Computed values

an extra Mo atom in amorphous Zn2SiO4, Fermi level at mid-gap
functional: HSE06 on r2SCAN geometries
remark: not checked against measurements; a learned potential made the glass; a higher charge may be more stable
energetically favoured charge state: 3 e

rutile TiO2 with 2 Ti replaced by Zr in a supercell of 8 formula units, one quasi-random cell, stress-free, space group P1, the ideal rutile cell's axes a ≤ b, single domain at 0 K and fixed strain
functional: LDA
remark: the same calculation in r2SCAN+rVV10 missed its lab check; a very soft mode makes the permittivity uncertain along one axis; the cell is polar, so this may be a frozen ferroelectric's response; undoped rutile TiO2 comes out much too soft
smallest principal component of the static permittivity tensor: 105
median eigenvalue of the static permittivity tensor ε_s: 206
static dielectric constant κ along the highest-permittivity principal axis: 253

Al(CH3)2 adsorbed on the Al/Ir termination of IrAl(110)
functional: RPBE//rev-vdW-DF2
remark: the same calculation in rev-vdW-DF2 missed its lab check
formation energy with Al(s), CH4(g) and H2(g) as reference states: 0.26 eV

dissociation of adsorbed Al(CH3CH(CH2)CH3)3Br into adsorbed Al(CH3CH(CH2)CH3)3 and Br on Al-terminated Al3Ti(110)
functional: r2SCAN+rVV10//rev-vdW-DF2
remark: the same calculation in rev-vdW-DF2 missed its lab check
activation energy from the adsorbed reactant: 0.56 eV

wurtzite-type AlN containing O at 6.25% of anion sites and charge-balancing cation vacancies at 2.08% of cation sites, (0001) film, ε_biaxial = -1%, Al47N45O3 per cell
functional: r2SCAN
remark: not checked against measurements
lattice parameter a: 3.077 Å
unit-cell parameter c: 4.996 Å

bare, unpassivated NiSi(010) (space group No. 62, Pnma setting, b shortest), S atom (bonded to H and C, and to Ni of the surface) of intact adsorbed MeSH, coverage = 0.89/nm2
functional: r2SCAN+rVV10
remark: the thin slab distorts; the surface is metastable, as it has a lower form; at best metastable, as a reacted form is lower
d(S–H): 1.35 Å
d(S–C): 1.82 Å
length of the S-Ni bond to the substrate: 2.26 Å
perpendicular height above the outermost heavy atom of the adsorbate-free substrate: 2.3 Å

a rearranged form of amorphous SiO2 with free OH, after adsorbing 2.8 HCl per nm², 1.45 nm² cell
functional: r2SCAN+rVV10
remark: a rebuilt layer, which a real surface needn't reach; one patch of a glass that a learned potential made
mean Bader charge of added Cl bonded to 1 Si: -0.78 e
average Cl–Si bond length of added Cl bonded to 1 Si: 2.014 Å

gaseous IrF2(OH), name: difluoro(hydroxo)iridium
functional: ωB97X-D3(BJ)
zero-point vibrational energy (ZPVE): 0.488 eV
lowest harmonic vibrational frequency: 165 1/cm
highest harmonic frequency: 3775 1/cm

Si(110), with one H on each top Si atom, etch step H2O2(g) → H2O (near the surface, with no covalent bond to it) + O (on the site's own Si and its neighbour Si), with the surface's Si-Si parted (the first reaction of H2O2 near the Si-Si back bond of (*Si)(*SiH)2Si(OH)), 1.25 nm² cell
functional: HSE06-D3(BJ)//r2SCAN+rVV10 with a ωB97M-V cluster correction
remark: not checked against measurements
ΔE_ads prior to reaction (< 0 when bound): -0.34 eV
product energy relative to the separated reactants: -5.42 eV

solid Sn4(C5H2F6O4)2 (C5H2F6O4 has SMILES [O-]C([O-])(CC([O-])([O-])C(F)(F)F)C(F)(F)F), molecular crystal, space group I41/a, 2 formula units per primitive cell
functional: rev-vdW-DF2
remark: this method missed its lab check on differences between like compounds; this functional's sublimation energies depend on the pseudopotentials
energy of sublimation in the static-lattice approximation: 131.8 kJ mol⁻¹
approximate solid-to-gas enthalpy change at 298 K (static energy change − 2RT): 126.9 kJ mol⁻¹
cohesive energy of the crystal relative to unrelaxed molecules: 138.1 kJ mol⁻¹
monomer relaxation energy E(optimized) − E(crystal geometry): -6.3 kJ mol⁻¹

electron-induced heterolysis CF3CH2OCF2CHF2 → CHF2CF2OCH2⁺ + CF3⁻ in the gas phase, parent molecule: 1,1,2,2-tetrafluoroethyl 2,2,2-trifluoroethyl ether
functional: PBE0-D3(BJ)//ωB97X-D3(BJ)
remark: not checked against measurements
minimum energy thermochemically required for the reaction at 0 K: 10.30 eV

amorphous In-Zn oxide (In:Zn = 1:5), Zn atom (bonded to 3 O; to 4 O without the defect; 1.71 Å from the defect) at an O vacancy (charge 0; the missing O was bonded to 1 In and 3 Zn; nearest metals Zn at 1.6 Å, Zn at 1.7 Å, In at 2.2 Å, Zn at 2.6 Å and Zn at 3.1 Å)
functional: LAK on r2SCAN geometries
remark: such values missed their lab check; a learned potential made the glass
C_Q (e²qQ/h) of ⁶⁷Zn: -20.4 MHz